{"formula": "Hf2Nb2C3N", "sg": "Pmmm, orthorhombic", "xc": "HSE06", "remark": "doubtful: it includes the strain energy of another functional's geometry", "energy of formation [eV/atom]": -1.09}
{"formula": "BaSr3Au2O4I2", "sg": "Cm", "xc": "PBEsol", "static permittivity": 8.9}
{"formula": "HfZrZnIn", "sg": "I4/mmm", "case": "at 15 GPa", "xc": "r²SCAN+D3(BJ)-ATM", "density of states within about 0.2 eV of the Fermi level [states/eV per atom]": 0.697}
{"formula": "TlNaTeBr4Cl2", "sg": "C2, monoclinic", "xc": "HSE12", "lowest optical phonon at the zone centre (negative if imaginary) [cm⁻¹]": 16.73}
{"formula": "NaLi2YSb2", "sg": "P-3m1, trigonal", "xc": "MACE-MPA-0 (machine-learned potential)", "elastic constant C44 [GPa]": 32.84, "Poisson's ratio (Hill average)": 0.195, "longitudinal speed of sound in a polycrystal [km/s]": 4.268, "transverse speed of sound in a polycrystal [km/s]": 2.627, "elastic Debye temperature [K]": 303.8}
{"formula": "AlSiP", "sg": "P3m1, trigonal", "case": "uniaxial [0001] strain of -3%", "xc": "GW (G0W0 from r²SCAN)", "calculated smallest direct gap [eV]": 2.493}
{"formula": "Al2BAs3", "sg": "I-4m2, tetragonal", "case": "+1.5% (001) biaxial strain, out-of-plane dimension fixed", "xc": "r2SCAN", "mean distance to the nearest neighbour [Å]": 2.330, "shortest distance from As to its first shell of neighbours [Å]": 2.233, "longest distance from As to its first shell of neighbours [Å]": 2.440}
{"formula": "ZrSn2Se4Te2", "sg": "P3m1, trigonal", "xc": "TM", "remark": "doubtful: it includes the strain energy of another functional's geometry", "energy of formation [eV/atom]": -0.63}
{"formula": "HfSn2S4Se2", "sg": "P-3m1, trigonal", "xc": "LDA", "hole mass (harmonic mean over directions) [m_e]": 0.414}
{"formula": "LiYS2", "sg": "I41/amd, tetragonal", "xc": "PBEsol", "lowest optical phonon at the zone centre (negative if imaginary) [cm⁻¹]": 105.6}
{"formula": "Ag2CaSnCl6", "sg": "R3", "xc": "PBEsol", "lowest optical phonon at the zone centre (negative if imaginary) [cm⁻¹]": 43.42, "mean electronic relative permittivity": 4.189, "long-wavelength refractive index (mean over directions)": 2.047, "birefringence (extraordinary less ordinary index)": -0.022}
{"formula": "InGa4AlP6", "sg": "P3m1, trigonal", "xc": "HSE06", "calculated band gap [eV]": 1.81}
{"formula": "B3N2P", "sg": "I-4m2, tetragonal", "xc": "SCAN", "volume [Å³/atom]": 7.6}
{"formula": "WMn2Si", "sg": "Fm-3m, cubic", "xc": "PET-OMAD-S (machine-learned potential)", "bulk modulus [GPa]": 273}
{"formula": "KLiCdTe2", "sg": "I-4m2", "xc": "PBEsol", "static permittivity": 13.3}
{"formula": "anti-NiAs-type NbN", "case": "pressure: 2.5 GPa", "xc": "PBEsol", "elastic Debye temperature [K]": 760.2, "observed": "NbN (phase not stated) at ambient pressure: Debye temperature = 309 K"}
{"formula": "Cs4AuI2Cl", "sg": "P2/m, monoclinic", "xc": "SevenNet-l3i5+D3(BJ) (machine-learned potential)", "volume [Å³/atom]": 49.7}
{"formula": "AgVF6", "sg": "C2/m, monoclinic", "case": "uniaxial [010] strain of +2%", "xc": "PBEsol", "energy relative to the unstrained cell [meV/atom]": 0.176, "uniaxial stress, positive in tension [GPa]": 0.200}
{"formula": "MnSe", "sg": "I-4m2", "xc": "HSE06", "net moment [μB/atom]": 0.00}
{"formula": "In2Ga3P3Se3", "sg": "Pmm2, orthorhombic", "xc": "PBEsol", "remark": "without LO-TO splitting", "top optical phonon [cm-1]": 371}
{"formula": "Hg3SSeTe", "sg": "P3m1, trigonal", "xc": "Stillinger-Weber (force field)", "remark": "without LO-TO splitting", "top optical phonon [cm-1]": 330}
{"formula": "In4GaAs3Sb2", "sg": "Cm, monoclinic", "xc": "r2SCAN", "calculated band gap [eV]": 0.00}
{"formula": "As4SeS3Br4", "sg": "Cm, monoclinic", "xc": "TASK", "calculated band gap [eV]": 2.08}
{"formula": "LaY2C3O9F3", "sg": "Amm2, orthorhombic", "xc": "LDA", "remark": "doubtful: it includes the strain energy of another functional's geometry", "energy of mixing from LaCO3F and YCO3F in the P-62m structure [meV/atom]": 8.650}
{"formula": "Ta4Re", "sg": "R-3m, rhombohedral", "xc": "HSE06", "remark": "without LO-TO splitting", "top optical phonon [cm-1]": 197}
{"formula": "AuAgCl6", "sg": "R-3", "case": "-1% biaxial strain in the (0001) plane", "xc": "PBEsol", "volume [Å³/atom]": 23.3}
{"formula": "GeS2", "sg": "Ibam, orthorhombic", "xc": "r²SCAN+D3(BJ)", "density [g/cm³]": 2.930, "mean distance to the nearest neighbour [Å]": 2.227, "lattice constant a [Å]": 5.939, "lattice constant b [Å]": 8.915, "lattice constant c [Å]": 5.855, "mean distance from the Ge site to its 4 nearest neighbours [Å]": 2.227, "observed": "GeS2 (phase not stated): density = 3.01 g/cm³"}
{"formula": "MgBeGe2P4", "sg": "I-4, tetragonal", "case": "-2.4% biaxial strain parallel to (001)", "xc": "r2SCAN", "static permittivity": 11.0}
{"formula": "Mg2In2Se3Te2", "sg": "P-3m1, trigonal", "xc": "r²SCAN+D3(BJ)", "lowest optical phonon at the zone centre (negative if imaginary) [cm⁻¹]": 22.26}
{"formula": "GeSi5N8", "sg": "F-43m, cubic", "case": "uniaxial [111] strain of +0.8%", "xc": "r²SCAN+D3(BJ)-ATM", "calculated smallest direct gap [eV]": 4.100}
{"formula": "AuAlS2", "sg": "P42/m, tetragonal", "xc": "r2SCAN", "energy of formation [eV/atom]": -0.80}
{"formula": "Na3ClBr2", "sg": "P-3m1, trigonal", "xc": "LDA", "elastic Debye temperature [K]": 252.0}